Calculated properties

P63/mcm Sc5Si3(0001) on P42/mnm TaO2(100) by r2SCAN+rVV10 => work of separation per unit area 2.06 J/m², shortest distance across the interface 1.90 Å, contact potential difference Φ(film) − Φ(substrate) -1.98 eV
Fm-3m Ag(111) on Pna21 MgSiN2(100), fit 2 by r2SCAN+rVV10 with HSE06 band edges (remark: this method failed a lab check: a barrier's change between two metals on one substrate) => Schottky barrier height for electrons 3.46 eV, Schottky barrier height for holes 2.13 eV
F-43m InSb(110) on P-4m2 AlInAs2(112) [zincblende (110)] by r2SCAN+rVV10 with HSE06 band edges => hole barrier from the film into the substrate 0.420 eV
strontium trisulfide in Aea2, No. 41 by HSE06 with spin-orbit coupling where it matters, at 300 K => hole density-of-states effective mass (HSE06) 0.76 m_e
BaSnO₃(100)/RuTe₂(100) interface by r2SCAN+rVV10 with HSE06 band edges => hole barrier from the film into the substrate -1.17 eV, electron barrier from the substrate into the film 0.710 eV
TmIn₃(111) on Ta₃AlC₂(0001) by r2SCAN+rVV10 => work of separation per unit area 3.81 J/m², shortest distance across the interface 3.00 Å, contact potential difference Φ(film) − Φ(substrate) -0.899 eV
RbLaO₂(0001)/CuGaS₂(101) interface by r2SCAN+rVV10 with HSE06 band edges => hole barrier from the film into the substrate 1.32 eV, electron barrier from the substrate into the film 3.88 eV
Pt3Si on amorphous Al2O3 by r2SCAN (remark: a learned potential made the glass) => Φ_m of the separated electrode 5.14 eV, unrelaxed work of separation 1.32 J/m²
GaBO₃(101̄1) on Sr₄P₂O(001), fit 2 by r2SCAN+rVV10 => work of separation per unit area 1.73 J/m², shortest distance across the interface 2.22 Å, dipole potential step across the interface 0.478 eV
strontium dialuminate in C2/c, No. 15, partner: Ag(111), face: (1 1 0) by r2SCAN+rVV10 => interfacial adhesion work W_adh with Ag(111) at the r²SCAN+rVV10 level 1.03 J/m², W_ad/W_coh with Ag(111) (r²SCAN+rVV10) 0.44, γ_int with Ag(111) (r²SCAN+rVV10) 1.82 J/m²
Si₃Ge(110) [diamond structure (100)]/Cu₂HgGeS₄(001) interface by r2SCAN+rVV10 with HSE06 band edges => hole barrier from the film into the substrate 0.524 eV, electron barrier from the substrate into the film 0.265 eV
LaSeF(0001) on InAs(111)A by r2SCAN+rVV10 => work of separation per unit area 1.03 J/m², shortest distance across the interface 2.55 Å, dipole potential step across the interface 1.09 eV
SrO(100) with a Cu(100) overlayer by r2SCAN+rVV10 with HSE06 band edges (remark: this method failed a lab check: a barrier's change between two metals on one substrate) => Schottky barrier height for electrons 1.62 eV, Schottky barrier height for holes 3.15 eV
Immm Ti3B4(001) on R-3m YOF(0001) by r2SCAN+rVV10 (remark: this method failed a lab check: work of separation) => work of separation per unit area 0.939 J/m²
Fm-3m Ag(110) on R-3m RbLuS2(10-14) by r2SCAN+rVV10 with HSE06 band edges (remark: this method failed a lab check: a barrier's change between two metals on one substrate) => Schottky barrier height for electrons 0.879 eV, Schottky barrier height for holes 2.35 eV
BaMoO₄(112) with an Yb(100) overlayer, fit 2 by r2SCAN+rVV10 with HSE06 band edges (remark: this method failed a lab check: a barrier's change between two metals on one substrate) => Schottky barrier height for electrons 0.645 eV, Schottky barrier height for holes 4.88 eV